Computed values

crystal  case  theory  remark  result
O vacancy near the o-HfO2(100)/a-SiO2 interface  at a depth of 5.9 Å in amorphous SiO2 from interface 2, 2-fold coordinated by Si  HSE  one site in one model  net spin moment, q = 0 0.00 μB; minimum Si–Si distance across the vacancy (q = 0) 2.42 Å
Si dangling bond (backed by two C and one N) with an added O near the nitrided SiO2/4H-SiC(11-20) interface  0.7 Å into the 4H-SiC from interface 2  HSE  one site in one model  net spin moment, q = -1 0.00 μB; shortest bond length of the O atom, to Si, charge state -1 1.537 Å; IAO-based partial atomic charge on O at total charge -1 -1.01 e